Simulation summary

rhombohedral KTl6In7S14 (No. 148), temperature: 600, bands: hse06, carriers: electrons, doping: 19 | AMSET without the carriers' screening of phonons (r2SCAN's bands fitted to HSE06's, with spin-orbit coupling) | μn at 600 K from AMSET 19 cm² V⁻¹ s⁻¹ | μe (AMSET, 600 K, second-best axis) 16 cm² V⁻¹ s⁻¹ | POP share of the total electron scattering rate at 600 K (pure crystal) 97 % | Fröhlich scattering rate for electrons in the pristine material at 600 K 229.9 per ps | AMSET-calculated mobility at 600 K for an electron concentration of 10¹⁹ cm⁻³ 18 cm² V⁻¹ s⁻¹ | electron conductivity σn at 600 K (10¹⁹ electrons/cm³, AMSET) 30 S/cm
rhombohedral Na2Hg7 (No. 166) | r²SCAN | modulus of elasticity in shear 6 GPa | Young's modulus E 16 GPa
monoclinic Ba3Al2ThO8 (No. 4) | HSE06 | computed Eg 6.06 eV
tetragonal Ti5Pt5AlGe2Si2 (No. 119), (0 0 1) facet | r²SCAN | specific surface energy 2.08 J/m2
monoclinic scandium(III) telluride (No. 12) | optB86b-vdW | heat of formation -1.23 eV atom⁻¹
cubic Sr3SbO (No. 221) | r2SCAN+rVV10 | modulus of elasticity in shear 29 GPa | Young's modulus E 73 GPa
orthorhombic Ba6SrYb2Al6O18 (No. 58) | HSE06 | computed Eg 1.80 eV
chalcopyrite CuBS2, wavelength: 355, thickness: 2000, diameter: 80, bias: 5, gap: HSE06, bands: semilocal, shift: 0.26 | a photodiode's simulation (drift-diffusion from r2SCAN and HSE06, with an input set by hand) (remark: with an input set by hand) | photodetector bandwidth 10.27 GHz | QE at 355 nm 26 % | bandwidth-efficiency product 2.69 GHz | saturation photocurrent density 1180.8 A/cm²
hexagonal zirconium monoxide | r²SCAN | crystal density 6.92 g/cm3 | crystal binding energy relative to isolated atoms 7.17 eV atom⁻¹ | Fermi-level density of states 0.023 per eV per atom
rhombohedral ordered Mg0.5Zn0.5O (No. 166), temperature: 300, mass of: Zn, mass: 24.3 | Boltzmann equation in the hybrid HSE06, with Zn's mass set to 24.3 | relative coherence contribution to the lattice thermal conductivity at 300 K (BTE, HSE06, mass of one element modified) 2.71 % | HSE06-BTE ratio of four-phonon to total scattering for heat-conducting modes at T = 300 K, with the mass of one atomic species altered 13.7 % | 50% heat accumulation mean free path Λ50 at 300 K from the Boltzmann transport equation (HSE06, mass substitution on one element) 15.6 nm | lattice thermal conductivity along the a axis at 300 K from the Boltzmann transport equation using HSE06, with the mass of one element altered 21.11 W/(m K) | κL along b at 300 K (BTE, HSE06, one element's mass modified) 21.11 W/(m K) | c-axis lattice thermal conductivity κl at T = 300 K from Boltzmann transport with the HSE06 hybrid functional and a modified mass for one element 19.28 W/(m K)
Zn2Pt2SnO8 (P43212) | HSE06 | computed Eg (direct) 3.08 eV
C15 ZrV2 (Fd-3m), (331) surface | PBEsol | specific surface energy 2.40 J/m2
Co2InP (Pmmn) | r²SCAN | heat of formation -0.31 eV atom⁻¹
orthorhombic WIrPt (No. 44), spin-orbit: if heavy | the Boltzmann equation for a metal (r2SCAN, scaled by Ziman's formula, with PBEsol's spin-orbit correction) | electrical resistivity due to phonon scattering at 77 K in the Ziman approximation, using r2SCAN with any correction for spin-orbit interaction 3.41 μΩ·cm
trigonal Mg2GaSbTe2 (No. 156), (01-13) facet | r2SCAN+rVV10 | specific surface energy 0.56 J/m2
monoclinic Rb2Se2O7 (No. 15) | r²SCAN | crystal density 3.66 g/cm3 | signed distance to the hull of all other phases (positive above) -30 meV atom⁻¹ | crystal binding energy relative to isolated atoms 3.61 eV atom⁻¹
tetragonal dizirconium silicide (No. 140), spin-orbit: if heavy | r²SCAN | electrical resistivity due to phonon scattering at 300 K in the direction of highest conductivity (r²SCAN plus any spin-orbit coupling correction) 12.08 μΩ·cm | resistivity anisotropy ρ_max/ρ_min (r2SCAN, with any spin-orbit correction) 2.59 | resistivity due to phonon scattering at 77 K, calculated with Ziman's formula 2.44 μΩ·cm | temperature coefficient of the phonon-limited resistivity at 300 K (r2SCAN, with any spin-orbit correction) 0.380 % per K | Drude relaxation time at 300 K (r2SCAN, with any spin-orbit correction) 18.9 fs | r²SCAN intraband plasma frequency with spin-orbit coupling correction, if any 3.55 eV
triclinic ordered Sr0.125Ca0.875SbS2F (No. 1) | r²SCAN | electronic contribution to the dielectric constant from r2SCAN 8.07
Re8CuAl5 (P4mm) | r²SCAN | heat of formation -0.26 eV atom⁻¹
trigonal Sb(BO3)(TeO3) (No. 159) | an optimally tuned hybrid (PBE-based, with a spin-orbit correction) | computed difference between the minimum direct gap and the fundamental gap with the optimally tuned hybrid functional 0.05 eV
rhombohedral beryllium telluride (No. 160) | r²SCAN | volume 22.6 Å³/atom
tetragonal Co4Ni4Pd (No. 139) | r²SCAN | heat of formation 0.02 eV atom⁻¹
orthorhombic LaCrS3 (No. 62) | r²SCAN | maximum local magnetic moment 2.72 Bohr magnetons | μ_0M_s 0.00 T | energy of the lowest non-ferromagnetic order relative to the ferromagnetic state -4 meV per magnetic atom
monoclinic FeCo4Al (No. 12) | r²SCAN | heat of formation -0.21 eV atom⁻¹
Y2CS (P63/mmc), (10-11) surface | r²SCAN (remark: may be polar) | specific surface energy 1.39 J/m2
orthorhombic Co2Ni6Zn (No. 71) | PBEsol | phonon-limited resistivity along the most conductive direction at 300 K 3.03 μΩ·cm | average transport spin polarization P (phonon scattering only) 94 % | magnitude of the mean phonon-limited current spin polarization 94 % | largest phonon-limited transport spin polarisation along any direction 96 %
monoclinic Cs4Pr2Se3S4 (No. 3) | r²SCAN | modulus of elasticity in shear 17 GPa | Young's modulus E 43 GPa
trigonal Rh13Ag3In14 (No. 164), gap: HSE06, wavelength: 193, period: 100, width: 30, height: 150 | Meep, on r2SCAN | wire-grid PER at 193 nm 28.5 dB | wire-grid transmittance T at λ = 193 nm 28 %
Ga8Te7Se5 (Pm), (101) surface | r2SCAN+rVV10 (remark: may be polar) | specific surface energy 0.52 J/m2
monoclinic Cs2HgZn2SnTe6 (No. 15), (0 0 1) facet | r2SCAN+rVV10 | specific surface energy 0.22 J/m2
orthorhombic Sr2AgInP2H2 (No. 49) | r²SCAN | compression modulus 47 GPa
YCoB4 (Pbam) | r2SCAN, Reuss's bound at 300 K | bulk modulus (Reuss bound) at 300 K calculated with r²SCAN 186.4 GPa